Computed values

r2SCAN run on K2Li3LuO4 (P-1) finished: calculated E_gap = 3.92 eV
HSE06 run on Mg6SbPN2 (P4/mmm) finished: calculated smallest direct band-gap energy E_g,dir = 1.69 eV, calculated electronic band gap E_g with SOC included = 1.61 eV, theoretical density = 3.54 g cm⁻³, energy relative to the most stable decomposition products = 21 meV atom⁻¹
r2SCAN run on matlockite (PbClF) (P4/nmm) finished: r2SCAN electronic dielectric constant = 4.26
r2SCAN run on CaPtRh2O6 (Cmcm) finished: elastic shear modulus = 46.5 GPa, Young's modulus E = 122 GPa